Relaxed structures from a DFT study of Sb on Co's site at the basal ⟨a⟩ edge dislocation in Co (P63/mmc)

They can include metastable forms and reference structures, such as a clean host or a free molecule. Learned potentials proposed many of the starting structures, and made any amorphous part.

The defect in the dipole's cell (Co743Sb, net moment 1231.4 μB), relaxed in RPBE with the first 502 atoms held:
744
Lattice="39.1538 0 0 0.0682 24.4975 2.1788 0 0 8.7151" pbc="T T T"
Co 9.427 5.296 0.511
Co 12.111 5.293 0.528
Co 6.728 5.303 0.561
Co 14.832 5.261 0.603
Co 19.924 0.987 0.742
Co 17.309 1.12 0.718
Co 14.694 1.227 0.691
Co 6.795 1.272 0.68
Co 9.428 1.291 0.673
Co 12.07 1.279 0.676
Co 25.227 4.828 0.71
Co 22.678 4.904 0.705
Co 20.113 5.01 0.694
Co 17.511 5.135 0.667
Co 25.126 0.775 0.777
Co 22.529 0.862 0.76
Co 5.88 9.446 0.857
Co 10.704 9.447 0.927
Co 8.297 9.457 0.914
Co 13.114 9.45 0.887
Co 8.098 3.301 1.234
Co 10.758 3.294 1.22
Co 16.056 3.208 1.316
Co 13.414 3.287 1.257
Co 24.245 15.09 1.342
Co 23.881 2.838 1.432
Co 21.295 2.939 1.408
Co 18.688 3.068 1.37
Co 24.046 6.899 1.417
Co 21.556 6.989 1.432
Co 24.162 10.996 1.392
Co 21.711 11.099 1.433
Co 21.816 15.221 1.413
Co 19.091 7.109 1.463
Co 16.668 7.256 1.538
Co 19.27 11.233 1.478
Co 16.831 11.371 1.524
Co 19.377 15.364 1.459
Co 2.073 15.455 1.482
Co 4.541 15.55 1.504
Co 16.923 15.485 1.489
Co 7.018 15.61 1.521
Co 9.498 15.634 1.53
Co 11.977 15.621 1.527
Co 14.454 15.571 1.511
Co 7.053 11.51 1.598
Co 9.497 11.519 1.625
Co 11.937 11.513 1.614
Co 14.385 11.471 1.573
Co 7.105 7.394 1.748
Co 14.284 7.38 1.679
Co 9.499 7.357 1.81
Co 11.901 7.366 1.789
Co 29.078 17.145 2.542
Co 26.68 17.123 2.584
Co 31.478 17.118 2.581
Co 8.084 5.301 2.708
Co 10.768 5.293 2.689
Co 13.466 5.29 2.739
Co 26.629 12.991 2.748
Co 24.3 17.139 2.715
Co 33.857 17.119 2.71
Co 16.184 5.202 2.819
Co 24.104 8.946 2.848
Co 24.179 13.047 2.793
Co 21.736 13.16 2.842
Co 21.909 17.282 2.842
Co 36.248 17.255 2.838
Co 23.828 0.813 2.948
Co 21.228 0.921 2.93
Co 18.617 1.054 2.909
Co 5.487 1.244 2.867
Co 16.001 1.18 2.883
Co 8.109 1.286 2.854
Co 10.75 1.288 2.852
Co 13.384 1.26 2.861
Co 23.953 4.862 2.887
Co 21.398 4.954 2.88
Co 18.818 5.07 2.862
Co 21.639 9.041 2.872
Co 19.189 9.169 2.905
Co 19.297 13.301 2.887
Co 16.854 13.429 2.932
Co 19.474 17.422 2.902
Co 38.682 17.392 2.898
Co 2 17.507 2.923
Co 17 17.535 2.927
Co 4.494 17.596 2.936
Co 14.507 17.618 2.94
Co 6.996 17.656 2.944
Co 9.501 17.681 2.947
Co 12.005 17.668 2.946
Co 1.774 21.559 2.94
Co 17.234 21.588 2.938
Co 4.356 21.657 2.92
Co 6.929 21.723 2.91
Co 12.077 21.736 2.91
Co 14.652 21.68 2.919
Co 9.502 21.751 2.907
Co 26.424 0.747 2.964
Co 16.754 9.315 2.956
Co 14.325 9.43 3.032
Co 4.591 13.5 2.958
Co 14.402 13.522 2.971
Co 7.047 13.562 2.987
Co 9.499 13.581 2.998
Co 11.949 13.57 2.994
Co 22.46 21.324 3.022
Co 35.703 21.3 3.024
Co 38.328 21.434 2.974
Co 19.834 21.465 2.972
Co 9.501 9.449 3.107
Co 7.091 9.462 3.068
Co 11.908 9.45 3.091
Co 25.101 21.222 3.082
Co 27.752 21.205 3.129
Co 30.413 21.201 3.13
Co 33.064 21.208 3.083
Co 6.774 3.299 3.437
Co 9.428 3.297 3.399
Co 12.088 3.293 3.412
Co 27.871 15.05 3.433
Co 17.375 3.14 3.523
Co 14.736 3.26 3.465
Co 25.459 15.054 3.483
Co 25.169 2.801 3.617
Co 22.59 2.884 3.6
Co 19.995 3.001 3.57
Co 22.799 6.94 3.602
Co 20.319 7.046 3.622
Co 22.936 11.042 3.591
Co 25.389 10.961 3.555
Co 20.49 11.164 3.634
Co 23.031 15.149 3.56
Co 20.598 15.294 3.617
Co 3.142 19.59 3.646
Co 15.861 19.616 3.647
Co 5.689 19.667 3.643
Co 8.231 19.712 3.642
Co 10.772 19.718 3.642
Co 13.314 19.685 3.644
Co 21.213 23.411 3.63
Co 18.601 23.545 3.607
Co 3.012 23.633 3.595
Co 5.606 23.722 3.579
Co 13.402 23.739 3.573
Co 15.998 23.662 3.589
Co 8.2 23.768 3.565
Co 10.802 23.773 3.561
Co 17.873 7.18 3.671
Co 18.051 11.304 3.68
Co 15.61 11.429 3.727
Co 18.152 15.428 3.654
Co 3.305 15.506 3.672
Co 15.69 15.533 3.68
Co 5.779 15.585 3.692
Co 8.258 15.627 3.706
Co 10.738 15.632 3.709
Co 13.216 15.601 3.699
Co 34.491 19.244 3.732
Co 23.664 19.266 3.73
Co 21.01 19.397 3.677
Co 37.147 19.369 3.677
Co 0.583 19.487 3.654
Co 18.421 19.517 3.656
Co 26.449 23.228 3.676
Co 29.087 23.209 3.681
Co 23.829 23.294 3.657
Co 15.473 7.331 3.782
Co 5.828 11.487 3.755
Co 8.277 11.519 3.794
Co 10.717 11.517 3.803
Co 13.16 11.499 3.775
Co 26.388 19.205 3.81
Co 29.078 19.205 3.846
Co 31.767 19.197 3.812
Co 13.095 7.382 3.925
Co 8.299 7.373 3.97
Co 10.701 7.354 3.988
Co 27.876 17.14 4.731
Co 30.28 17.137 4.73
Co 25.489 17.111 4.819
Co 32.668 17.101 4.815
Co 6.728 5.302 4.919
Co 9.427 5.296 4.868
Co 12.111 5.294 4.886
Co 25.404 13.011 4.948
Co 14.694 1.227 5.049
Co 6.795 1.272 5.037
Co 9.428 1.291 5.031
Co 12.07 1.279 5.034
Co 17.511 5.135 5.024
Co 14.831 5.261 4.96
Co 25.342 8.911 5.017
Co 22.87 8.989 5.038
Co 22.956 13.097 4.997
Co 20.517 13.23 5.044
Co 23.109 17.205 4.966
Co 35.048 17.182 4.961
Co 25.126 0.775 5.135
Co 22.529 0.862 5.118
Co 19.924 0.987 5.099
Co 17.309 1.12 5.075
Co 25.227 4.828 5.067
Co 22.678 4.904 5.063
Co 20.113 5.01 5.052
Co 20.412 9.102 5.065
Co 17.97 9.241 5.106
Co 18.077 13.368 5.088
Co 15.628 13.481 5.131
Co 37.459 17.326 5.054
Co 20.697 17.355 5.057
Co 0.76 17.452 5.092
Co 18.241 17.482 5.096
Co 3.245 17.555 5.109
Co 5.744 17.63 5.119
Co 13.257 17.647 5.123
Co 15.755 17.58 5.113
Co 8.248 17.673 5.125
Co 10.753 17.679 5.126
Co 0.477 21.499 5.134
Co 18.531 21.53 5.132
Co 3.067 21.612 5.108
Co 15.941 21.639 5.106
Co 5.642 21.695 5.093
Co 8.215 21.742 5.087
Co 10.789 21.749 5.087
Co 13.364 21.713 5.092
Co 5.88 9.446 5.214
Co 15.539 9.382 5.171
Co 13.114 9.45 5.245
Co 5.819 13.536 5.153
Co 8.274 13.576 5.174
Co 10.724 13.579 5.176
Co 13.175 13.552 5.164
Co 34.384 21.243 5.232
Co 23.78 21.263 5.231
Co 21.144 21.395 5.174
Co 37.018 21.367 5.176
Co 10.704 9.447 5.285
Co 8.297 9.457 5.272
Co 26.425 21.207 5.288
Co 29.083 21.204 5.315
Co 31.741 21.198 5.289
Co 8.099 3.301 5.591
Co 10.759 3.294 5.577
Co 13.414 3.287 5.615
Co 26.667 15.046 5.632
Co 29.075 15.052 5.604
Co 18.688 3.068 5.727
Co 16.056 3.208 5.674
Co 24.162 10.996 5.749
Co 24.245 15.089 5.7
Co 6.902 23.75 5.75
Co 9.5 23.775 5.739
Co 12.103 23.761 5.744
Co 23.881 2.838 5.789
Co 21.295 2.939 5.766
Co 24.046 6.899 5.774
Co 21.556 6.989 5.789
Co 19.091 7.109 5.82
Co 21.711 11.099 5.791
Co 19.27 11.233 5.835
Co 21.816 15.221 5.771
Co 19.377 15.364 5.816
Co 2.073 15.455 5.839
Co 16.923 15.485 5.847
Co 38.447 19.429 5.842
Co 1.865 19.542 5.828
Co 19.71 19.459 5.843
Co 4.416 19.633 5.823
Co 17.138 19.57 5.829
Co 6.96 19.694 5.821
Co 9.501 19.72 5.82
Co 12.043 19.706 5.822
Co 14.587 19.655 5.824
Co 22.522 23.348 5.822
Co 25.137 23.254 5.847
Co 19.906 23.478 5.797
Co 17.298 23.608 5.777
Co 4.309 23.683 5.766
Co 14.7 23.706 5.76
Co 16.668 7.256 5.895
Co 16.831 11.371 5.882
Co 14.385 11.471 5.93
Co 4.541 15.55 5.861
Co 7.018 15.61 5.879
Co 9.498 15.634 5.888
Co 11.977 15.621 5.884
Co 14.454 15.571 5.869
Co 22.325 19.331 5.877
Co 35.831 19.305 5.878
Co 27.766 23.214 5.859
Co 14.284 7.38 6.036
Co 7.053 11.51 5.956
Co 9.497 11.519 5.982
Co 11.937 11.513 5.972
Co 25.026 19.218 5.951
Co 27.737 19.205 6.015
Co 30.42 19.202 6.016
Co 33.129 19.204 5.953
Co 7.105 7.393 6.106
Co 11.901 7.366 6.147
Co 9.498 7.357 6.167
Co 26.68 17.123 6.941
Co 29.078 17.146 6.9
Co 31.477 17.117 6.939
Co 10.768 5.293 7.047
Co 8.084 5.301 7.065
Co 13.467 5.29 7.097
Co 26.629 12.991 7.106
Co 24.3 17.137 7.073
Co 33.857 17.12 7.067
Co 5.487 1.244 7.225
Co 16.001 1.18 7.24
Co 8.109 1.286 7.211
Co 10.75 1.288 7.21
Co 13.385 1.26 7.218
Co 23.953 4.862 7.244
Co 21.398 4.954 7.237
Co 18.818 5.07 7.22
Co 16.184 5.202 7.176
Co 24.104 8.946 7.205
Co 21.639 9.041 7.229
Co 24.179 13.047 7.151
Co 21.736 13.16 7.199
Co 19.297 13.3 7.245
Co 21.909 17.282 7.2
Co 36.248 17.255 7.195
Co 26.424 0.747 7.322
Co 23.828 0.813 7.305
Co 21.228 0.921 7.288
Co 18.617 1.054 7.266
Co 19.189 9.169 7.262
Co 16.754 9.314 7.314
Co 16.854 13.429 7.289
Co 4.591 13.5 7.315
Co 14.402 13.522 7.328
Co 7.047 13.562 7.345
Co 19.474 17.422 7.259
Co 38.682 17.392 7.256
Co 2 17.507 7.28
Co 17.001 17.535 7.285
Co 4.494 17.596 7.293
Co 14.507 17.618 7.297
Co 6.996 17.656 7.302
Co 9.501 17.681 7.305
Co 12.005 17.668 7.304
Co 38.328 21.434 7.332
Co 19.834 21.465 7.33
Co 1.774 21.558 7.298
Co 17.234 21.588 7.296
Co 4.356 21.658 7.278
Co 6.929 21.723 7.268
Co 12.077 21.736 7.267
Co 14.652 21.68 7.276
Co 9.502 21.751 7.265
Co 14.325 9.43 7.389
Co 7.091 9.461 7.426
Co 11.908 9.45 7.449
Co 9.499 13.581 7.356
Co 11.949 13.57 7.351
Co 25.101 21.222 7.439
Co 33.064 21.208 7.441
Co 22.461 21.324 7.38
Co 35.703 21.3 7.382
Co 9.501 9.449 7.464
Co 27.753 21.205 7.486
Co 30.413 21.201 7.487
Co 6.773 3.299 7.794
Co 9.428 3.296 7.756
Co 12.088 3.293 7.769
Co 14.736 3.26 7.823
Co 25.459 15.055 7.841
Co 27.871 15.051 7.79
Co 19.995 3.001 7.927
Co 17.375 3.14 7.881
Co 22.936 11.042 7.948
Co 25.389 10.961 7.912
Co 23.031 15.149 7.917
Co 5.605 23.722 7.937
Co 13.402 23.739 7.93
Co 15.998 23.662 7.947
Co 8.2 23.768 7.922
Co 10.802 23.773 7.919
Co 25.169 2.801 7.975
Co 22.59 2.884 7.958
Co 22.799 6.94 7.959
Co 20.319 7.046 7.98
Co 17.873 7.18 8.028
Co 20.49 11.164 7.992
Co 18.051 11.304 8.037
Co 20.598 15.294 7.975
Co 18.152 15.428 8.011
Co 3.305 15.506 8.03
Co 15.69 15.532 8.037
Co 5.779 15.585 8.049
Co 21.01 19.397 8.035
Co 37.147 19.368 8.035
Co 0.583 19.487 8.012
Co 18.421 19.517 8.013
Co 3.142 19.59 8.003
Co 15.861 19.616 8.005
Co 5.689 19.667 8
Co 8.231 19.712 7.999
Co 10.772 19.718 8
Co 13.314 19.685 8.001
Co 26.449 23.228 8.033
Co 29.087 23.209 8.039
Co 23.829 23.294 8.014
Co 21.214 23.411 7.987
Co 18.601 23.545 7.965
Co 3.012 23.633 7.953
Co 15.473 7.33 8.139
Co 15.61 11.429 8.085
Co 5.828 11.487 8.112
Co 13.16 11.5 8.132
Co 8.258 15.627 8.063
Co 10.738 15.632 8.067
Co 13.216 15.601 8.056
Co 34.491 19.245 8.09
Co 23.664 19.265 8.088
Co 8.276 11.519 8.152
Co 10.717 11.517 8.16
Co 26.389 19.205 8.168
Co 29.079 19.205 8.204
Co 31.768 19.196 8.169
Co 8.298 7.372 8.327
Co 10.701 7.354 8.346
Co 13.095 7.382 8.282
Co 27.876 17.14 9.089
Co 30.281 17.137 9.088
Co 25.489 17.112 9.176
Co 32.668 17.101 9.172
Co 25.404 13.012 9.306
Co 23.109 17.205 9.323
Co 35.048 17.182 9.318
Co 25.342 8.911 9.374
Co 22.87 8.989 9.395
Co 20.412 9.102 9.423
Co 22.956 13.097 9.354
Co 20.517 13.23 9.401
Co 18.077 13.368 9.446
Co 37.459 17.326 9.411
Co 20.697 17.355 9.415
Co 0.76 17.452 9.449
Co 5.642 21.695 9.45
Co 8.215 21.742 9.444
Co 10.789 21.749 9.444
Co 13.364 21.713 9.449
Co 17.97 9.241 9.464
Co 15.539 9.382 9.529
Co 5.819 13.536 9.511
Co 15.628 13.481 9.489
Co 8.274 13.576 9.531
Co 10.724 13.579 9.534
Co 13.175 13.551 9.521
Co 18.241 17.482 9.453
Co 3.245 17.555 9.466
Co 5.744 17.63 9.477
Co 13.257 17.647 9.48
Co 15.755 17.58 9.471
Co 8.248 17.673 9.482
Co 10.753 17.679 9.484
Co 21.144 21.395 9.532
Co 37.018 21.367 9.533
Co 0.477 21.499 9.492
Co 18.531 21.53 9.49
Co 3.066 21.612 9.465
Co 15.941 21.639 9.463
Co 26.425 21.207 9.645
Co 31.741 21.198 9.647
Co 34.384 21.243 9.589
Co 23.78 21.263 9.588
Co 29.083 21.204 9.672
Co 26.667 15.047 9.99
Co 29.075 15.052 9.961
Co 17.298 23.608 10.134
Co 4.309 23.683 10.124
Co 6.902 23.75 10.108
Co 14.7 23.706 10.117
Co 9.5 23.776 10.097
Co 12.103 23.761 10.102
Co 22.325 19.33 10.234
Co 35.831 19.305 10.236
Co 38.447 19.429 10.2
Co 1.865 19.542 10.185
Co 19.71 19.459 10.2
Co 4.416 19.632 10.18
Co 17.138 19.57 10.187
Co 6.96 19.694 10.178
Co 9.501 19.72 10.178
Co 12.043 19.706 10.179
Co 14.587 19.655 10.181
Co 27.766 23.214 10.216
Co 22.522 23.348 10.18
Co 25.137 23.254 10.204
Co 19.906 23.478 10.154
Co 25.026 19.219 10.308
Co 33.129 19.204 10.31
Co 27.738 19.205 10.373
Co 30.42 19.201 10.373
Co 4.018 5.224 0.642
Co 38.119 0.944 0.749
Co 1.572 1.082 0.725
Co 4.183 1.2 0.7
Co 27.763 4.784 0.712
Co 30.301 4.779 0.712
Co 32.84 4.811 0.719
Co 37.962 4.978 0.712
Co 1.388 5.098 0.686
Co 27.722 0.73 0.791
Co 30.323 0.723 0.792
Co 32.919 0.749 0.783
Co 35.516 0.831 0.769
Co 35.4 4.793 0.765
Co 2.82 3.165 1.347
Co 5.454 3.276 1.289
Co 29.027 2.747 1.448
Co 26.454 2.772 1.444
Co 31.6 2.761 1.447
Co 34.169 2.804 1.447
Co 36.767 2.895 1.431
Co 0.203 3.029 1.392
Co 26.54 6.841 1.411
Co 29.037 6.818 1.408
Co 31.531 6.834 1.413
Co 39.058 7.077 1.448
Co 26.613 10.938 1.365
Co 29.061 10.92 1.357
Co 31.511 10.933 1.363
Co 33.962 11.001 1.398
Co 36.433 11.092 1.433
Co 36.336 15.199 1.408
Co 34.01 6.885 1.492
Co 36.602 6.969 1.5
Co 2.34 7.208 1.494
Co 38.876 11.202 1.463
Co 2.163 11.334 1.506
Co 38.776 15.336 1.453
Co 4.732 7.352 1.606
Co 4.604 11.449 1.552
Co 29.069 12.982 2.728
Co 31.51 12.988 2.746
Co 2.693 5.162 2.847
Co 5.369 5.279 2.781
Co 26.577 8.887 2.83
Co 29.053 8.866 2.822
Co 31.532 8.884 2.829
Co 33.962 13.041 2.797
Co 36.409 13.145 2.843
Co 36.815 0.886 2.942
Co 0.269 1.016 2.915
Co 2.878 1.146 2.891
Co 26.494 4.802 2.889
Co 29.033 4.778 2.89
Co 31.572 4.792 2.892
Co 34.116 4.838 2.911
Co 36.68 4.922 2.907
Co 0.092 5.038 2.875
Co 34.011 8.944 2.863
Co 36.494 9.03 2.883
Co 38.952 9.139 2.892
Co 2.24 9.271 2.932
Co 38.85 13.271 2.879
Co 2.14 13.397 2.918
Co 29.023 0.722 2.972
Co 31.622 0.734 2.966
Co 34.218 0.787 2.957
Co 4.669 9.404 2.996
Co 30.277 15.048 3.431
Co 1.509 3.097 3.55
Co 4.137 3.23 3.497
Co 27.838 10.925 3.537
Co 30.286 10.922 3.536
Co 32.689 15.047 3.479
Co 30.313 2.749 3.626
Co 27.741 2.754 3.625
Co 32.884 2.779 3.622
Co 35.465 2.855 3.612
Co 38.059 2.961 3.587
Co 27.789 6.825 3.587
Co 30.289 6.822 3.587
Co 25.292 6.865 3.591
Co 32.792 6.856 3.596
Co 35.308 6.923 3.609
Co 37.815 7.021 3.615
Co 1.122 7.141 3.643
Co 32.738 10.96 3.554
Co 35.2 11.032 3.587
Co 37.655 11.145 3.624
Co 35.119 15.133 3.554
Co 37.555 15.269 3.611
Co 0.846 15.397 3.647
Co 36.957 23.379 3.636
Co 0.414 23.507 3.614
Co 3.541 7.281 3.719
Co 0.943 11.268 3.663
Co 3.382 11.397 3.708
Co 31.722 23.214 3.679
Co 34.341 23.271 3.662
Co 5.92 7.396 3.86
Co 27.848 12.984 4.912
Co 30.287 12.981 4.91
Co 32.731 13.01 4.945
Co 1.39 5.099 5.042
Co 4.018 5.225 4.998
Co 27.814 8.873 5.003
Co 30.288 8.872 5.002
Co 32.762 8.912 5.012
Co 35.253 8.98 5.037
Co 35.186 13.09 4.995
Co 37.631 13.209 5.038
Co 27.721 0.73 5.149
Co 30.321 0.723 5.148
Co 32.916 0.751 5.138
Co 35.516 0.828 5.127
Co 38.124 0.947 5.105
Co 1.575 1.083 5.081
Co 4.183 1.201 5.057
Co 27.763 4.784 5.068
Co 30.298 4.778 5.069
Co 32.831 4.808 5.066
Co 35.396 4.878 5.075
Co 37.973 4.977 5.056
Co 37.733 9.085 5.054
Co 1.024 9.204 5.088
Co 3.456 9.342 5.138
Co 0.918 13.335 5.076
Co 3.365 13.453 5.117
Co 5.455 3.277 5.646
Co 31.481 15.043 5.629
Co 2.821 3.165 5.704
Co 34.009 6.885 5.707
Co 36.604 6.968 5.716
Co 26.613 10.938 5.722
Co 29.06 10.921 5.714
Co 31.51 10.938 5.721
Co 33.967 11.001 5.739
Co 33.903 15.077 5.694
Co 29.026 2.745 5.805
Co 26.454 2.772 5.801
Co 31.598 2.756 5.805
Co 34.171 2.801 5.785
Co 36.765 2.894 5.768
Co 0.206 3.026 5.75
Co 26.54 6.84 5.767
Co 29.035 6.818 5.765
Co 31.524 6.834 5.764
Co 39.063 7.077 5.802
Co 36.43 11.093 5.777
Co 38.878 11.206 5.823
Co 36.335 15.198 5.765
Co 38.775 15.335 5.81
Co 33.034 23.235 5.849
Co 35.649 23.318 5.826
Co 38.263 23.442 5.802
Co 1.715 23.572 5.783
Co 2.341 7.209 5.851
Co 2.163 11.335 5.864
Co 4.604 11.449 5.91
Co 30.407 23.207 5.86
Co 4.733 7.352 5.962
Co 5.369 5.28 7.139
Co 29.068 12.983 7.086
Co 31.507 12.991 7.102
Co 33.959 13.044 7.148
Co 2.879 1.145 7.248
Co 34.076 4.749 7.231
Co 26.493 4.801 7.247
Co 29.028 4.776 7.249
Co 31.558 4.784 7.247
Co 36.727 4.843 7.225
Co 0.108 5.033 7.232
Co 2.695 5.161 7.205
Co 26.575 8.887 7.187
Co 29.049 8.867 7.181
Co 31.519 8.889 7.186
Co 33.978 9.028 7.183
Co 36.522 9.116 7.208
Co 36.41 13.146 7.196
Co 38.852 13.273 7.236
Co 29.022 0.721 7.33
Co 31.618 0.729 7.322
Co 34.215 0.784 7.31
Co 36.821 0.884 7.293
Co 0.273 1.011 7.27
Co 38.964 9.145 7.251
Co 2.244 9.272 7.29
Co 2.141 13.398 7.275
Co 4.67 9.405 7.354
Co 30.276 15.05 7.789
Co 32.689 15.047 7.838
Co 38.068 2.952 7.948
Co 1.512 3.093 7.909
Co 4.137 3.229 7.855
Co 27.783 6.824 7.945
Co 30.28 6.82 7.944
Co 25.291 6.865 7.949
Co 27.836 10.925 7.895
Co 30.282 10.926 7.894
Co 32.729 10.969 7.913
Co 35.196 11.051 7.946
Co 35.119 15.133 7.912
Co 30.31 2.745 7.985
Co 27.739 2.754 7.983
Co 32.877 2.769 7.984
Co 35.467 2.841 7.965
Co 32.712 6.853 7.951
Sb 35.305 6.916 7.961
Co 37.888 7.021 7.974
Co 1.132 7.141 8.001
Co 37.659 11.152 7.984
Co 0.946 11.27 8.021
Co 37.554 15.267 7.969
Co 0.846 15.398 8.005
Co 31.723 23.214 8.035
Co 34.342 23.27 8.017
Co 36.957 23.378 7.992
Co 0.414 23.507 7.971
Co 3.547 7.281 8.078
Co 3.384 11.398 8.065
Co 5.922 7.397 8.218
Co 27.849 12.984 9.27
Co 30.289 12.982 9.269
Co 32.735 13.012 9.304
Co 27.815 8.872 9.361
Co 30.291 8.871 9.36
Co 32.771 8.907 9.378
Co 35.254 9.069 9.44
Co 37.727 9.079 9.42
Co 1.022 9.204 9.446
Co 35.187 13.09 9.356
Co 37.63 13.212 9.397
Co 0.917 13.335 9.435
Co 3.455 9.341 9.497
Co 3.365 13.453 9.474
Co 31.48 15.044 9.988
Co 33.903 15.076 10.053
Co 1.716 23.571 10.141
Co 30.406 23.206 10.218
Co 33.034 23.235 10.208
Co 35.649 23.319 10.185
Co 38.264 23.442 10.16
